rev-vdW-DF2 predicts that the surface reaction CH2NH2* → CH2* + NH2* on θ-phase CuAl2(101) (Al/Cu termination) has a C-N separation at the saddle point for the dissociating bond of 2.32 Å, a transition-state imaginary-mode wavenumber with immobile slab atoms, sign dropped of 258 cm-1, a Bader charge on the adsorbate in the transition state (net) of -1.04 e and a ZPVE correction to the forward barrier height of -0.17 eV.